First-principles data

Task: estimate the r2SCAN result for tetragonal GaAu4Mg5 (space group P4/mmm, tetragonal).
Answer: reflectance (450 nm) 85 %, reflectance (550 nm) 88 %, reflectance (633 nm) 88 % and reflectance (650 nm) 88 %

Task: estimate the r2SCAN result for tetragonal Pd2Zr (space group I4/mmm, tetragonal).
Answer: reflectance (450 nm) 43 %, reflectance (550 nm) 39 %, reflectance (633 nm) 38 % and reflectance (650 nm) 38 %

Q: What does r²SCAN+rVV10 give for tetragonal Sn5BiTe4 (space group I4/mmm, tetragonal)?
A: The reflectance (450 nm) is 76 %, the reflectance (550 nm) is 74 %, the reflectance (633 nm) is 78 % and the reflectance (650 nm) is 78 %.

Q: What does r2SCAN give for rhombohedral IrCa4O6 (space group R-3c, rhombohedral)?
A: The reflectance (450 nm) is 15 %, the reflectance (550 nm) is 18 %, the reflectance (633 nm) is 15 % and the reflectance (650 nm) is 15 %.

Task: estimate the r2SCAN result for Y8As4PSe3 (space group R-3m).
Answer: reflectance (450 nm) 31 %, reflectance (550 nm) 24 %, reflectance (633 nm) 22 % and reflectance (650 nm) 21 %

Q: What does r2SCAN give for tetragonal InNi4La2Ge3 (space group P-4m2, tetragonal)?
A: The reflectance (450 nm) is 39 %, the reflectance (550 nm) is 47 %, the reflectance (633 nm) is 50 % and the reflectance (650 nm) is 51 %.

Task: estimate the r2SCAN result for tetragonal Ru4NbY3 (space group P4/mmm, tetragonal).
Answer: reflectance (450 nm) 46 %, reflectance (550 nm) 50 %, reflectance (633 nm) 53 % and reflectance (650 nm) 53 %

Task: estimate the r2SCAN result for ScPd3Zn2 (space group Cmmm).
Answer: reflectance (450 nm) 49 %, reflectance (550 nm) 55 %, reflectance (633 nm) 54 % and reflectance (650 nm) 54 %

Task: estimate the r²SCAN+rVV10 result for orthorhombic GeI3Br4 (space group Amm2, orthorhombic).
Answer: reflectance (450 nm) 24 %, reflectance (550 nm) 16 %, reflectance (633 nm) 29 % and reflectance (650 nm) 32 %

Q: What does r2SCAN give for tetragonal RhMnTa2 (space group P4/mmm, tetragonal)?
A: The reflectance (450 nm) is 58 %, the reflectance (550 nm) is 57 %, the reflectance (633 nm) is 56 % and the reflectance (650 nm) is 56 %.

Task: estimate the r²SCAN+rVV10 result for monoclinic SiBiP (space group Pc, monoclinic).
Answer: reflectance (450 nm) 42 %, reflectance (550 nm) 36 %, reflectance (633 nm) 30 % and reflectance (650 nm) 29 %

Q: What does r2SCAN give for tetragonal Pt2FeZr (space group I4/mmm, tetragonal)?
A: The reflectance (450 nm) is 54 %, the reflectance (550 nm) is 54 %, the reflectance (633 nm) is 57 % and the reflectance (650 nm) is 57 %.

Q: What does r2SCAN give for orthorhombic Al3AuZr3 (space group Cmcm, orthorhombic)?
A: The reflectance (450 nm) is 44 %, the reflectance (550 nm) is 46 %, the reflectance (633 nm) is 49 % and the reflectance (650 nm) is 50 %.

Task: estimate the r2SCAN result for orthorhombic Au2AgHf (space group Pmmn, orthorhombic).
Answer: reflectance (450 nm) 49 %, reflectance (550 nm) 50 %, reflectance (633 nm) 58 % and reflectance (650 nm) 58 %

Task: estimate the r2SCAN result for orthorhombic MoTaB2 (space group Amm2, orthorhombic).
Answer: reflectance (450 nm) 47 %, reflectance (550 nm) 53 %, reflectance (633 nm) 54 % and reflectance (650 nm) 54 %

Q: What does r2SCAN give for tetragonal Zn2Ir4FeTi (space group P4/mmm, tetragonal)?
A: The reflectance (450 nm) is 58 %, the reflectance (550 nm) is 57 %, the reflectance (633 nm) is 56 % and the reflectance (650 nm) is 57 %.

Q: What does r2SCAN give for TaNiB2 (space group Pnma)?
A: The reflectance (450 nm) is 48 %, the reflectance (550 nm) is 52 %, the reflectance (633 nm) is 54 % and the reflectance (650 nm) is 55 %.

Task: estimate the r²SCAN+U result for cubic Co4ZnCu3O12 (space group Im-3, cubic).
Answer: reflectance (450 nm) 34 %, reflectance (550 nm) 35 %, reflectance (633 nm) 33 % and reflectance (650 nm) 33 %

Q: What does r2SCAN give for Fe6RhIr (space group P4/mmm)?
A: The reflectance (450 nm) is 53 %, the reflectance (550 nm) is 57 %, the reflectance (633 nm) is 57 % and the reflectance (650 nm) is 57 %.

Q: What does r2SCAN give for HfMnGe (space group I4/mmm)?
A: The reflectance (450 nm) is 43 %, the reflectance (550 nm) is 43 %, the reflectance (633 nm) is 45 % and the reflectance (650 nm) is 46 %.

Q: What does r2SCAN give for hexagonal Zn3Ba (space group P6_3/mmc, hexagonal)?
A: The reflectance (450 nm) is 61 %, the reflectance (550 nm) is 57 %, the reflectance (633 nm) is 50 % and the reflectance (650 nm) is 54 %.

Q: What does r2SCAN give for monoclinic Pt3Rh4Mo2 (space group C2/m, monoclinic)?
A: The reflectance (450 nm) is 70 %, the reflectance (550 nm) is 71 %, the reflectance (633 nm) is 72 % and the reflectance (650 nm) is 72 %.

Q: What does r2SCAN give for cubic SnAuV6 (space group Pm-3, cubic)?
A: The reflectance (450 nm) is 56 %, the reflectance (550 nm) is 58 %, the reflectance (633 nm) is 56 % and the reflectance (650 nm) is 56 %.

Q: What does r2SCAN give for SrLa2Pd9 (space group R-3m)?
A: The reflectance (450 nm) is 50 %, the reflectance (550 nm) is 53 %, the reflectance (633 nm) is 58 % and the reflectance (650 nm) is 59 %.